Calculated properties

## bare Pd(111), surface Pd atom (bonded to 9 Pd, and to N of the adsorbate; 0.2 Å above the adsorbate-free surface's top heavy atom; one of 2 alike) beside intact adsorbed Hf(NMe2)4, coverage 0.95 per nm²
r2SCAN ΔSCF on r2SCAN+rVV10 geometries results
remark: its lab check passed, but had no case like this
core-level Pd 3d5/2 binding energy (from the Fermi level, calibrated to one measured line): 335.75 eV
core-level Pd 3d5/2 binding-energy shift (relative to the substrate's own line): 0.67 eV
initial-state part of the Pd 3d5/2 shift (relative to the substrate's own line): 0.51 eV
final-state (screening) part of the Pd 3d5/2 shift (relative to the substrate's own line): 0.16 eV